First-principles data

Compound & Space group & Case & Functional & Remark & Result \\
\hline
SrLaCuSTe$_{2}$ & Cmcm & - & r²SCAN & - & D$_{calc}$ 5.607 g/cc; mean NN distance 2.720 Å; lattice parameter along the a axis 4.334 Å; b-axis length 14.38 Å; lattice constant c 10.98 Å; average distance between Cu and its 4 nearest neighbours 2.581 Å \\
Fe$_{4}$Ti$_{2}$SiGe & P4/mmm & superlattice with 1/1 periodicity & PET-OMat-S+D3(BJ) (machine-learned potential) & - & volume 11.4 Å³ per atom \\
Sr$_{4}$CdInSi$_{2}$ & Pmm2 & superlattice with 2/2 periodicity & r²SCAN & - & density of states N(E) averaged over approximately E$_{F}$ ± 0.4 eV 0.528 states/eV per atom \\
Sc$_{2}$Zr$_{3}$Ti$_{3}$P$_{4}$ & Pmm2 & superlattice with 1/1 periodicity & r²SCAN & - & volume 17.1 Å³ per atom \\
TiCrMo$_{2}$C$_{2}$N$_{2}$ & P3m1 & superlattice with 1/1 periodicity & PBEsol+DMFT & - & calculated band-gap energy 0.00 eV \\
Ba$_{4}$Hg$_{3}$Ga & Pmm2 & - & HSE03 & - & calculated band-gap energy 0.00 eV \\
ZrCr$_{2}$Se & Cmcm & - & MS2 & not the ground state; doubtful & density of states N(E) averaged over approximately E$_{F}$ ± 0.4 eV 0.700 states/eV per atom \\
Y$_{4}$GePTe$_{2}$ & Cmmm & - & HSE & - & density of states N(E) averaged over approximately E$_{F}$ ± 0.4 eV 0.213 states/eV per atom \\